Calculated properties

clean (111) surface of aluminum, Cl atom (in Cl3Ti; bonded to Ti, and to Al of the surface; one of 2 alike) of the adsorbed product of the step TiCl4 → TiCl3* + Cl*, coverage 0.91 per nm²; r2SCAN+rVV10 (remark: the product may have lower forms); bond length Cl-Ti 2.33 Å; bond length Cl-Al (to the surface) 2.55 Å; height above the adsorbate-free surface's top heavy atom 2.7 Å